Computed values

Within DFT (PBEsol), a (010)-oriented KCl2 surface (C2/m, No. 12) (8.7 Å film) is found to have an EA of 4.2 eV.
a (100)-oriented Cd5S3SeTe surface (Imm2, No. 44) (4.3 Å film) was studied in DFT (PBEsol), where its EA equals 3.7 eV.